- monoclinic hafnium dioxide (P2<sub>1</sub>/c, no. 14), complex of a substitutional niobium impurity at the hafnium site and a vacant oxygen site, oxygen site having 3 hafnium neighbours, mean distance 2.08 Å, excess of spin-up over spin-down worth 1 μB at charge -2 and 2 μB at charge -3, charge -2 relaxed to a metastable form: DD-r²SCAN (remark: a lower electronic state was found; the spin is unsure; the host also self-traps holes; such values missed their lab check) vertical emission energy if radiative (hole capture at charge -3) 4.91 eV, vertical photoionization energy (hole release from charge -2) 6.51 eV